1. ZrS(001) [P4/nmm]/Pd(100) [Fm-3m] interface: r2SCAN+rVV10 W_sep 2.25 J/m², shortest nearest-neighbour distance across the interface 2.25 Å, Φ(ZrS) − Φ(Pd) -1.74 eV
2. TiH₂(101) [I4/mmm]/NbN(10-11) [P-6m2] interface: r2SCAN+rVV10 W_sep 3.20 J/m², shortest nearest-neighbour distance across the interface 1.89 Å, Φ(TiH₂) − Φ(NbN) 0.45 eV
3. YF₃(101) [Pnma] on a Ge(111) [Fd-3m] substrate: r2SCAN+rVV10 with HSE06 band edges hole barrier from YF₃ into Ge -6.66 eV, electron barrier from Ge into YF₃ 2.98 eV
4. substitutional P on the As site at the Pd(001)/GaAs(001) interface, 1.56×10¹⁴ atoms/cm²: HSE06 (remark: a coarse k-mesh; an idealized interface; the same calculation in r2SCAN failed its lab check on Si and Ge) ΔSBH for electrons (doped − undoped) 0.00 eV
5. Ti on Ge(001): r2SCAN interface energy per unit area -1.01 J/m²
6. P4/mmm NbRu(101) on F-43m ZnS(110): r2SCAN+rVV10 with HSE06 band edges (remark: this method failed a lab check: a barrier's change between two metals on one substrate) n-SBH 0.88 eV, p-SBH 2.52 eV
7. Ba₂BiSbO₆(10-14) [R-3]/AlSb(110) [F-43m] interface: r2SCAN+rVV10 W_sep 1.38 J/m², shortest nearest-neighbour distance across the interface 1.71 Å, interfacial dipole -0.51 eV
8. Ir(111) on TaC(001) (rock salt structure): r2SCAN+rVV10 (remark: this method failed its lab check) W_sep 3.76 J/m², min(W_sep, 2γ_metal) 3.76 J/m², wetting angle θ 73 degrees
9. La₂O₃(0001) [P-3m1] on a ZnS(0001)A [P6₃mc] [4H polytype] substrate: r2SCAN+rVV10 with HSE06 band edges hole barrier from La₂O₃ into ZnS -1.31 eV, electron barrier from ZnS into La₂O₃ 0.53 eV
10. interface of Al₀.₉₃₇₅In₀.₀₆₂₅Sb with In₀.₇₅Al₀.₂₅As₀.₉₃₇₅Sb₀.₀₆₂₅, pseudomorphic on In₀.₈₇₅Ga₀.₁₂₅As(001): HSE06 + spin-orbit coupling electron barrier from Al0.9375In0.0625Sb into In0.75Al0.25As0.9375Sb0.0625 -0.962 eV, hole barrier from Al0.9375In0.0625Sb into In0.75Al0.25As0.9375Sb0.0625 0.385 eV, calculated E_g(Al0.9375In0.0625Sb) 1.280 eV, calculated E_g(In₀.₇₅Al₀.₂₅As₀.₉₃₇₅Sb₀.₀₆₂₅) 0.703 eV
11. interface of Ge₀.₇₈₁₂₅Si₀.₂₁₈₇₅ with Ge₀.₅₉₃₇₅Si₀.₄₀₆₂₅, pseudomorphic on Si₀.₄₆₈₇₅Ge₀.₅₃₁₂₅(001): HSE06 + spin-orbit coupling electron barrier from Ge0.78125Si0.21875 into Ge0.59375Si0.40625 -0.086 eV, hole barrier from Ge0.78125Si0.21875 into Ge0.59375Si0.40625 0.196 eV, calculated E_g(Ge0.78125Si0.21875) 0.847 eV, calculated E_g(Ge0.59375Si0.40625) 0.956 eV
12. MgB₇(011) [Imma]/SiC(110) [F-43m] interface: r2SCAN+rVV10 W_sep 2.93 J/m², shortest nearest-neighbour distance across the interface 1.65 Å, interfacial dipole 0.30 eV
13. Al₂O₃ covered by crystalline Mo₃WC₄, interfacial oxygen 2 nm⁻²: r2SCAN (remark: a learned potential made the glass) work function of the separated electrode 5.140 eV, ideal work of separation with unrelaxed surfaces 1.706 J/m²
14. C2/m Al2O3(100) on Fm-3m VN(100): r2SCAN+rVV10 (remark: an idealized interface; this method failed its lab check) inverse interface capacitance 1/C_i (ions relaxed) 1.0 m²/F, interface contribution to EOT (relaxed ions) 0.4 Å
15. crystalline HfTiN2 on amorphous Al2O3 with 7 O/nm² between them: r2SCAN (remark: a learned potential made the glass; this method failed its lab check) effective work function 5.361 eV
16. SiSe₂(100) [Ibam] on an AlGa₃N₄(010) [Cm] [wurtzite (11-20)] substrate: r2SCAN+rVV10 with HSE06 band edges hole barrier from SiSe₂ into AlGa₃N₄ -0.18 eV, electron barrier from AlGa₃N₄ into SiSe₂ -1.26 eV